| Formula | Symmetry | Case | Theory | Result |
|---|---|---|---|---|
| Co<sub>4</sub>Ni<sub>3</sub> (110) surface | Immm, no. 71 | 10.0 Å thin film | DFT (PBEsol) | work function φ 5.18 eV |
| Pd<sub>2</sub>Te<sub>3</sub> | R-3c, no. 167 | iodine substitutional on tellurium, substitution level 1/18 | DFT (PBEsol) | lattice parameter a 7.140 Å; lattice parameter c 16.28 Å; average distance from the dopant site to its 4 nearest neighbors 2.827 Å; per-atom volume change ΔV/V<sub>0</sub> 0.832 % |
| B2 PdCu | - | silicon substitutional on copper, substitution level 1/16 | DFT (PBEsol) | substitution energy E<sub>sub</sub> -2.78 eV |
| Mn<sub>2</sub>Sn<sub>3</sub>O<sub>8</sub> (100) surface | C2/m, no. 12 | 10.0 Å thin film | DFT (PBEsol) | magnetization M 0.77 μB/atom |
| Hf<sub>6</sub>PtAl<sub>2</sub> | P-62m, no. 189 | neutral interstitial hydrogen atom, 27-atom supercell | vdW-DF3-opt1 | DOS within ~0.4 eV of E<sub>F</sub> 0.796 states/eV per atom |
| CaBi<sub>2</sub>O<sub>4</sub> | Fdd2, no. 43 | - | DFT (r2SCAN) | hole eff. mass (directional harmonic avg.) 0.650 mₑ |
| Ba<sub>2</sub>AgO<sub>4</sub> (001) surface | I4/mmm, no. 139 | 6.4 Å thin film | hybrid DFT (HSE06) | DOS within ~0.2 eV of E<sub>F</sub> 0.070 states/eV per atom |
| Ti<sub>3</sub>WIr<sub>2</sub> | - | (110) thin film, ~9 Å slab cut parallel to {110} of the cubic parent structure, with Rh occupying the outermost Ir sites | DFT (r2SCAN) | calculated band gap E<sub>g</sub> 0.00 eV |